Computed values

Crystal & Case & Functional & Remark & Result \\
\hline
V_In + H near the interface of a-HfO2 on a-In3GaZn2O8 & at a depth of 3.2 Å in amorphous In3GaZn2O8 from interface 1 & TASK & one site in one model; one charge is only metastable; the glass itself may hold the carrier; includes a wider rearrangement of the stack; the same calculation in HSE06 missed its lab check & thermodynamic charge-state transition energy (+1/0) measured from the valence band top of amorphous In3GaZn2O8 -0.26 eV \\
V_O + S near the interface of a-Al2O3 on a-In3GaZn2O8 & at a depth of 0.4 Å in amorphous In3GaZn2O8 from interface 1 & HSE06 & one site in one model; one charge is only metastable; the glass itself may hold the carrier; includes a wider rearrangement of the stack; this method missed its lab check & thermodynamic charge-state transition energy (+2/+1) measured from the valence band top of amorphous In3GaZn2O8 2.87 eV \\